Calculated properties

r2SCAN with a full core hole predicts that an O atom (neighbours Ga at 1.87 Å (which has 4 O), Ga at 1.91 Å (4 O), Zn at 2.00 Å (4 O), Zn at 2.38 Å (5 O)) in amorphous Ga-Zn oxide (Ga:Zn = 1:2) (defect-free, quenched sample 2, 1 eV broadening, energy scale calibrated to ZnO's measured peak) (remark: such values missed their lab check; a learned potential made the glass) has an O K-edge XANES onset energy at σ = 0.25 Mb of 532.76 eV, an O K-edge XAS intensity-weighted average energy (IWAE, 528–548 eV) of 538.61 eV, a position of the 1st of 2 absorption peaks at the O K edge of 534.8 eV and an O K-edge photoabsorption peak location (no. 2 of 2) of 536.8 eV.